DFT results

At the DFT-PBEsol level, HfTi3N4 [C2/m, monoclinic] (+2.4% biaxial strain in the (100) plane, other dimensions held) shows a mean density of states in a window of roughly ±0.4 eV centred on EF of 0.417 states/eV per atom, an elastic strain energy of 22.37 meV atom⁻¹ and a mean in-plane stress σ∥ (positive = tensile) of 14.59 GPa.
According to PET-OMat-S (machine-learned potential), TiTa3NbC5 [R3m, rhombohedral] (-3% uniaxial strain along [0001]) has a mean atomic volume of 10.9 Å^3/atom.
According to r2SCAN+rVV10, HfTiSi [F-43m, cubic] has a mean density of states in a window of roughly ±0.2 eV centred on EF of 2.335 states/eV per atom and a mean Fermi speed of 1.693 10⁵ m/s.
According to GW (G0W0@PBE), Mg2GeSiO6 [R3, rhombohedral] has a calculated minimum direct band gap of 7.478 eV.
At the PW91 level, TaMo3N4 [R-3m, rhombohedral] shows a mean density of states in a window of roughly ±0.2 eV centred on EF of 0.668 states/eV per atom.
At the DFT-PBEsol level, Pt6GeSi2 [P-6] shows a mean density of states in a window of roughly ±0.2 eV centred on EF of 0.203 states/eV per atom.
According to DFT-PBEsol, alpha-Ga4GeO8 [C2/m] has an average electron effective mass of 0.26 m0.
According to DFT-r2SCAN, K3TaBi2O9 [P4/mmm, tetragonal] (remark: doubtful) has a mean density of states in a window of roughly ±0.4 eV centred on EF of 0.123 states/eV per atom.
According to DFT-PBEsol, RbW2O6 [Fm-3m, cubic] (-1.5% biaxial strain in the (001) plane) has a volumetric mass density of 8.005 g/cm³, a mean nearest-neighbour distance of 2.008 Å, a shortest center-to-vertex distance in the O coordination polyhedron of 1.911 Å, a longest O–neighbour distance in the first coordination sphere of 1.949 Å and a perpendicular strain ε⊥ along the (001) normal of 0.445 %.
According to r2SCAN+D3(BJ), Ta2WMoS8 [Cm, monoclinic] (+0.8% biaxial strain in the (001) plane) has a mean atomic volume of 18.9 Å^3/atom.
According to PET-OMAD-S (machine-learned potential), ZrVWC2 [R3m] has an incompressibility of 227 GPa.
According to DFT-r2SCAN, PbSi4C3Ge2 [R3m, rhombohedral] (at 4 GPa) has a mean density of states in a window of roughly ±0.2 eV centred on EF of 0.147 states/eV per atom.
According to revPBE, 4H-carborundum (started as P63mc (form 1)) (remark: doubtful: it includes the strain energy of another functional's geometry) has an E − EZB of -0.46 meV atom⁻¹.
At the DFT-PBE level, Cd2SSe [P3m1, trigonal] (-1.5% uniaxial strain along [0001]) shows a lattice parameter along the a axis of 4.311 Å, a c-axis lattice parameter of 6.902 Å, a volumetric mass density of 5.021 g/cm³, a mean nearest-neighbour distance of 2.594 Å, a shortest center-to-vertex distance in the Se coordination polyhedron of 2.654 Å and a longest Se–neighbour distance in the first coordination sphere of 2.679 Å.
According to DFT-r2SCAN, Hf2Ti2AlN3 [P6_3/mmc, hexagonal] (+2% biaxial strain in the (0001) plane) has a mean density of states in a window of roughly ±0.4 eV centred on EF of 0.292 states/eV per atom and a mean in-plane stress σ∥ (positive = tensile) of 7.609 GPa.
At the MACE-MPA-0 (machine-learned potential) level, sinoite (disilicon dinitride oxide) (-1% biaxial strain in the (001) plane) shows an elastic strain energy of 2.433 meV atom⁻¹ and a mean in-plane stress σ∥ (positive = tensile) of -3.127 GPa.